We ran DFT-PBE on Ta2O5 (010) in Pmmn, no. 59 (19.7 Å film) and found that its ionization energy is 5.59 eV.

We ran DFT (LDA) on a sheet of MoSSe in P63mc (2 layers) (remark: doubtful) and found that its ionization energy is 4.47 eV.

We ran DFT-PBE on the (001) surface of monoclinic InGaO3 in C2/m (11.9 Å film) and found that its ionization energy is 6.48 eV.

When Ag2Se (100) in P212121, no. 19 (6.7 Å film) is calculated with DFT-PBEsol, the ionization energy is 5.17 eV.

When β-BaZn2As2 (101) in I4/mmm, no. 139 (3.9 Å film) is calculated with DFT-PBEsol, the ionization energy is 4.01 eV.

We ran DFT-PBEsol on a nanosheet of MoTe2 and found that its ionization energy is 4.95 eV.

When a film, in (010) orientation, of K2Au2GeSe4 (about 10 Å thick (on the ordered crystal's own axes)) is calculated with HSE06@PBE, the ionization energy is 5.71 eV.

We ran DFT-PBEsol on rutile-type SiO2 (001) (9.4 Å film) and found that its ionization energy is 6.69 eV. Experiment gives SiO2 (amorphous) an ionisation energy of 9.4 eV.

When the (11-20) surface of AlBN2 in P3m1 (4.3 Å film) is calculated with vdW-DF-cx, the ionization energy is 4.95 eV.

We ran HSE03 on wurtzite CdTe (10-10) in P63mc, no. 186 (4.0 Å film) and found that its ionization energy is 5.65 eV. As measured, CdTe (F-43m) has an ionisation energy of 5.8 eV.

We ran DFT-PBE on CdZn2Te3 (100) in I-4m2, no. 119 (11.0 Å film) and found that its ionization energy is 5.12 eV.

When GeSiCSn (11-20) in P3m1, no. 156 (3.8 Å film) is calculated with PBE+D3(BJ), the ionization energy is 4.73 eV.

When a film, in (11-20) orientation, of MgTe (about 9 Å thick) is calculated with DFT-PBEsol, the ionization energy is 5.96 eV.

We ran DFT-HSE06 on a nanosheet of ordered Mg0.5Cd0.5Cl2 in C2/m, no. 12 (1 layer) and found that its ionization energy is 8.87 eV.

We ran r²SCAN+D4 on Cd3S2Se (11-20) in P-3m1, no. 164 (7.7 Å film) and found that its ionization energy is 5.35 eV.

When a nanosheet of MoSeTe in P-3m1, no. 164 (2 layers) is calculated with PBE+D3(BJ), the ionization energy is 4.08 eV.

We ran HSE06@PBE on ordered GaP0.5As0.5 (100) in Pmn21, no. 31 (5.9 Å film) and found that its ionization energy is 5.56 eV.

We ran DFT-PBEsol on MgZrO3 (11-20) in R3c, no. 161 (5.3 Å film) and found that its ionization energy is 6.12 eV.

We ran PBE+D3 on CsSrCl3 (110) in Cmcm, no. 63 (16.5 Å film) and found that its ionization energy is 6.45 eV.

We ran DFT-HSE06 on a nanosheet of ScBiSb2Se2Te4 and found that its ionization energy is 5.59 eV.

When a nanosheet of SnPtS2Se2 in C2/m, no. 12 (1 layer) is calculated with PBE+D3(BJ), the ionization energy is 5.42 eV.

We ran DFT-r2SCAN on a sheet of Hf4Zr2Se7S5 and found that its ionization energy is 6.10 eV.

When GaSb (110) (13.2 Å film) is calculated with DFT-HSE06, the ionization energy is 4.85 eV. In experiments on the (110) surface of GaSb (F-43m), the ionisation energy is 4.76 eV (single crystal, (110) face, photoelectric threshold).

When ordered Ga0.5Al0.5N (11-20) in P3m1, no. 156 (7.9 Å film) is calculated with HSE06@PBE, the ionization energy is 6.59 eV.